Computed values

compound	case	method	remark	lg(k/s⁻¹) for the reaction starting from the adsorbed state, 250 °C
a-SiO2 (4.1 OH/nm²)	reaction [C4H11O2Si]* + Ru(tmm)(CO)3 → [C4H11O2Si]Ru(tmm)(CO)2* + CO (Ru(tmm)(CO)3 = tricarbonyl(trimethylenemethane)ruthenium) at a full inhibitor layer of butyltrihydroxysilane (bound by Si(nBu)(OH)3 + H* → SiC4H11O2* + H2O; 2.8 per nm²), less one molecule per cell,, 1.45 nm² cell, gas at 10 Pa	transition-state theory on optB88-vdW//r²SCAN+rVV10	not checked against measurements; from a constrained structure, not a true saddle; one patch of a glass that a learned potential made; the slab has a lower form; with estimated vibrations	-4.8
β-phase Si3N4(0001) covered by 6.0 OH and 6.0 NH per nm²	reaction O-H* + Hf(MeCp)2Me(OMe) → O-Hf(MeCp)2Me* + MeOH (Hf(MeCp)2Me(OMe) = methoxo(methyl)bis(methylcyclopentadienyl)hafnium), 1.50 nm² cell, gas at 10 Pa	transition-state theory on HSE06-D3(BJ)//r²SCAN+rVV10	r2SCAN+rVV10 missed its lab check on sticking probabilities; the slab has a lower form	3.4
a-Al2O3 (7.2 OH/nm²)	reaction O-H* + Ru(C6H6)(chd) → O-Ru(chd)(C6H6·H)* (Ru(C6H6)(chd) = (benzene)(1,3-cyclohexadiene)ruthenium), 1.11 nm² cell, gas at 10 Pa	transition-state theory on optB88-vdW//r²SCAN+rVV10	r2SCAN+rVV10 missed its lab check on sticking probabilities; a lower path may exist; includes a surface proton's move; one patch of a glass that a learned potential made; the slab has a lower form; with estimated vibrations	-6.6
a-HfO2 (6.7 OH/nm²)	reaction O-H* + HfI4 → O-HfI3* + HI at a full inhibitor layer of (dimethylamino)trimethylsilane (bound by SiMe3(NMe2) + H* → SiC3H9* + C2H7N; 2.5 per nm²), 1.19 nm² cell, gas at 10 Pa	transition-state theory on HSE06-D3(BJ)//r²SCAN+rVV10	not checked against measurements; one patch of a glass that a learned potential made; with estimated vibrations	-0.7
bare Ru(0001)	reaction MoO2Br2 → MoOBr2* + O*, 1.01 nm² cell, gas at 10 Pa	transition-state theory on rev-vdW-DF2//r²SCAN+rVV10	this method missed its lab check on sticking probabilities; a higher saddle may lie on the way; a lower path may exist; a structure isn't fully relaxed; the adsorbed molecule has a nearly broken bond; with estimated vibrations	-0.8